Formula & Symmetry & Theory & c$_{44}$ [GPa] & Isotropic Poisson ratio (VRH) & Longitudinal acoustic velocity (polycrystalline average) [km s⁻¹] & Polycrystalline transverse sound velocity [km s⁻¹] & Debye characteristic temperature from elastic data [K] \\
\hline
tetragonal SnHgN$_{2}$ & I$\bar{4}$2d & PBEsol+SOC & 58.10 & 0.356 & 4.468 & 2.110 & 281.4 \\
trigonal V$_{2}$ZrSrO$_{8}$ & P$\bar{3}$m1 & PET-MAD-S 1.6 (machine-learned potential) & 25.17 & 0.332 & 5.597 & 2.808 & 374.4 \\
TaIrGe & F-43m & HSE06 & 114.0 & 0.315 & 4.976 & 2.585 & 330.3 \\
TaNbCrRu & P4mm & MACE-MPA-0 (machine-learned potential) & 70.06 & 0.335 & 5.701 & 2.843 & 381.6 \\